crystal & space group & functional & remark & result \\
\hline
Na2CaVO(PO4)2 & Pnma & r2SCAN+U & - & electron occupation of the 3d subshell per vanadium atom 3.0; VBM-referenced center of mass of the occupied V 3d partial DOS -3.10 eV; electron occupation of the 3p subshell per phosphorus atom 1.0; VBM-referenced center of mass of the occupied P 3p partial DOS -5.89 eV; electron occupation of the 2p subshell per oxygen atom 5.1; VBM-referenced center of mass of the occupied O 2p partial DOS -3.60 eV \\
B2 RuAl & Pm-3m & r2SCAN & - & plasma energy ħω_p 8.03 eV; Fermi-surface rms average of v$_{F}$ 6.50 ×10⁵ m/s; figure of merit ρ$_{0λ}$ 5.57 ×10⁻¹⁶ Ω m² \\
CsRbFeCl4 & P-1 & r2SCAN+U+rVV10 & - & magnitude of e²qQ/h at the Rb site 11.1 MHz; highest zero-field quadrupole resonance frequency of the Rb nuclei 6.20 MHz; Fe-site V$_{zz}$ 19.0 ×10²¹ V/m²; η of the EFG at Fe 0.13 \\
rubidium sodium vanadium selenide (Rb$_{2}$NaVSe$_{4}$) & Fddd & r2SCAN+rVV10 & - & m$_{h}$* along b 1.6 m₀; hole effective mass along a 1.8 m₀; hole effective mass along the c axis 32 m₀ \\
lanthanum platinum gold antimonide (La$_{2}$Pt$_{3}$AuSb$_{4}$) & P-4m2 & r2SCAN & - & mean atomic volume 23.5 Å^3/atom \\
Na3TeCl7 & Cm & r2SCAN+rVV10 & - & average volume of sodium atoms by Bader partitioning 10.2 Å^3; average volume of tellurium atoms by Bader partitioning 17.4 Å^3; average volume of chlorine atoms by Bader partitioning 34.4 Å^3 \\
C$_{14}$H$_{2}$F$_{10}$N$_{2}$ & P2$_{1}$/c & r2SCAN+rVV10 & - & electron occupation of the 2p subshell per carbon atom 2.3; VBM-referenced center of mass of the occupied C 2p partial DOS -5.85 eV; electron occupation of the 1s subshell per hydrogen atom 0.7; VBM-referenced center of mass of the occupied H 1s partial DOS -5.92 eV; electron occupation of the 2p subshell per nitrogen atom 3.3; VBM-referenced center of mass of the occupied N 2p partial DOS -3.49 eV \\
SrCa2Br6 & C2/m & r2SCAN+rVV10 shifted to the HSE06 gap & - & lowest photon energy with direct absorption coefficient α$_{dir}$ ≥ 1 μm⁻¹ 5.93 eV; calculated absorption onset relative to the band gap 0.28 eV; lowest photon energy with direct absorption coefficient α$_{dir}$ ≥ 10 μm⁻¹ 6.27 eV; α$_{dir}$(589 nm) 0.00 per μm; photovoltaic efficiency limit of a 0.5 μm film from direct optical transitions 0.0 % \\
Sc$_{4}$CS & C2/m & r2SCAN & - & resistivity–mean free path product along the worst axis 28.3 ×10⁻¹⁶ Ω m² \\
intermetallic Mg$_{5}$Hg$_{3}$ & P6$_{3}$/mcm & r2SCAN & - & Mg–Hg nearest-neighbor distance 2.80 Å \\
SrGdCuSe2S & Cmcm & HSE06 & - & calculated band gap 1.90 eV \\
BiGe4Te5 & Immm & r2SCAN+rVV10 & - & Im ε$_{inter}$ at ħω = 3 eV 8.9; Im ε$_{inter}$ at ħω = 5 eV 1.4 \\
Fr$_{2}$NbAt$_{6}$ & I4/mmm & r2SCAN+rVV10 & - & valence-band hole effective mass within the ab plane 1.3 m₀ \\
Ag$_{2}$AlSbSe$_{4}$ & P1 & r2SCAN+rVV10 & - & m$_{e}$* (DOS) 0.92 m₀; N$_{c}$ at 300 K 2.2e+19 per cm³; energy offset of the second conduction band from the first 0.66 eV; hole effective mass 0.87 m₀; valence-band density-of-states effective mass 1.5 m₀; N$_{V}$ (300 K) 4.5e+19 per cm³ \\
barium magnesium zirconium selenide (Ba$_{2}$MgZrSe$_{5}$) & Cmc2$_{1}$ & r2SCAN+rVV10 & - & shear modulus G 22.7 GPa; E 57.7 GPa; Poisson ratio 0.27; crystal density 5.10 g/cm3; bulk modulus 40.8 GPa; universal anisotropic index 0.44 \\
RbSrUCl6 & P-31c & r2SCAN+U shifted to the HSE06 gap & - & long-wavelength refractive index 1.62; optical dielectric constant 2.62; index of refraction at 589 nm 1.65; birefringence Δn at long wavelengths 0.024; birefringence at 589 nm 0.028; ν$_{d}$ 24 \\
intermetallic ScPd$_{5}$Zn$_{4}$ & P4/mmm & r2SCAN & metallic, and in good metals electrons carry most of the heat & K/μ 4.47; longitudinal wave speed c$_{L}$ 4.50 km s⁻¹; transverse sound velocity 1.87 km s⁻¹; average acoustic velocity 2.11 km s⁻¹; Debye temperature 257 K; minimum lattice contribution to the thermal conductivity 0.76 W m⁻¹ K⁻¹ \\
Fe$_{2}$V(PO$_{4}$)$_{3}$ & C2/c & r2SCAN+U shifted to the HSE06 gap & - & long-wavelength refractive index 1.80; optical dielectric constant 3.24; index of refraction at 589 nm 1.84; birefringence Δn at long wavelengths 0.046; birefringence at 589 nm 0.052; ν$_{d}$ 24 \\
NiMn3O8 & R-3m & r2SCAN + spin-orbit coupling & - & magneto-crystalline anisotropy energy density K$_{MCA}$ 0.62 MJ/m³; MAE 0.16 meV per magnetic atom; anisotropy field 1.8 T; dimensionless magnetic hardness (κ) 1.04; BH_max limit 144 kJ/m³; spin-only saturation magnetization μ₀M_s 0.85 T \\
cesium lithium aluminum hydride (Cs$_{2}$LiAlH$_{6}$) & P-3m1 & r2SCAN & - & Al–H nearest-neighbor distance 1.76 Å; Li–H nearest-neighbor distance 1.97 Å; Cs–H nearest-neighbor distance 3.12 Å \\
intermetallic ScRhIrGa & F-43m & r2SCAN & - & perceptual lightness L* 75; CIE a* 8; b* value 6; chroma in the CIE L*a*b* colour space 10 \\
Mg8Zn2Al & Immm & r2SCAN & - & Im ε$_{inter}$ at ħω = 3 eV 6.0; Im ε$_{inter}$ at ħω = 5 eV 1.0 \\
intermetallic LaYAu$_{2}$Ga$_{2}$ & P-3m1 & r2SCAN & - & electronic density of states at the Fermi level N(E$_{F}$) 0.44 per eV per atom \\
Fr$_{4}$Sb$_{2}$S$_{5}$ & Cm & r2SCAN+rVV10 & - & mean atomic volume 40.4 Å^3/atom \\
TeSe & P1 & r2SCAN+rVV10 & - & nearest-neighbour Se–Se distance 2.42 Å; Te–Se nearest-neighbor distance 2.60 Å \\
francium osmium fluoride (Fr$_{2}$OsF$_{6}$) & P-3m1 & r2SCAN shifted to the HSE06 gap & - & long-wavelength refractive index 1.60; optical dielectric constant 2.57; index of refraction at 589 nm 1.62; birefringence Δn at long wavelengths 0.023; birefringence at 589 nm 0.024; lowest photon energy with direct absorption coefficient α$_{dir}$ ≥ 1 μm⁻¹ 3.86 eV \\
Ba2NbN3 & Cmce & r2SCAN & - & Nb-site V$_{zz}$ 4.50 ×10²¹ V/m²; η of the EFG at Nb 0.91; magnitude of e²qQ/h at the Nb site 34.8 MHz; highest zero-field quadrupole resonance frequency of the Nb nuclei 5.39 MHz \\
scandium nickel germanide (Sc$_{2}$Ni$_{3}$Ge) & P6$_{3}$/mmc & r2SCAN & metallic, and in good metals electrons carry most of the heat & K/μ 1.93; longitudinal wave speed c$_{L}$ 6.14 km s⁻¹; transverse sound velocity 3.40 km s⁻¹; average acoustic velocity 3.79 km s⁻¹; Debye temperature 468 K; minimum lattice contribution to the thermal conductivity 1.2 W m⁻¹ K⁻¹ \\
C$_{7}$H$_{10}$N$_{2}$O & Pca2$_{1}$ & r2SCAN+rVV10 & - & m$_{h}$* along b 3.1 m₀; hole effective mass along a 4.2 m₀; hole effective mass along the c axis 5.9 m₀ \\
intermetallic HfMoAl & Imma & r2SCAN & - & hafnium 5d density of states at the Fermi energy per eV per hafnium atom 0.97; molybdenum 4d density of states at the Fermi energy per eV per molybdenum atom 0.81; aluminum 3p density of states at the Fermi energy per eV per aluminum atom 0.15 \\
intermetallic Rh$_{13}$Ir$_{3}$ & Amm2 & r2SCAN & - & electronic density of states at the Fermi level N(E$_{F}$) 1.40 per eV per atom \\
zirconium selenide (ZrSe$_{5}$) & Cmcm & r2SCAN+rVV10 & - & average volume of zirconium atoms by Bader partitioning 12.9 Å^3; average volume of selenium atoms by Bader partitioning 28.7 Å^3 \\